At the r2SCAN+D3(BJ)-ATM level, RbH2SI (space group Pmma) shows a mean electronic dielectric constant ε_∞ of 2.563 and an orientationally averaged refractive index in the long-wavelength limit of 1.601.

According to PET-OMAD-S (machine-learned potential), CuInGeTe3Se (space group P1) has a frequency of the lowest Γ-point optical mode (negative values denote imaginary frequencies) of 50.59 cm⁻¹.

According to HSE06, Sn2Si3C4Ge (space group R3m) has an E_form of 0.49 eV atom⁻¹.

At the MACE-MPA-0 (machine-learned potential) level, Nb3Ir2NiZnAl2 (space group Amm2) shows an average volume per atom of 15.3 Å3/atom.

According to PET-OMAD-S (machine-learned potential), Pb3CdSTe3 (space group Amm2) has a Hill shear modulus of 14.94 GPa, an E_Hill of 38.28 GPa, a Poisson's ratio from the Hill-averaged bulk and shear moduli of 0.281, a polycrystalline P-wave velocity of 2.551 km/s, an isotropic aggregate V_S of 1.407 km/s and a Debye temperature from elastic constants of 147.7 K.

At the PBEsol level, CaAg3Ga2 (space group Cmmm) ((001) plane strained biaxially by -2%) (remark: doubtful) shows an E(ε) − E(0) of 7.176 meV/atom.

At the rVV10 level, ZrHf2SSe5 (space group P3m1) shows a frequency of the lowest Γ-point optical mode (negative values denote imaginary frequencies) of 18.14 cm⁻¹.

At the LAK level, ZnMoO4 (space group I41/a) shows a hole effective mass (harmonic mean over directions) of 3.084 m0.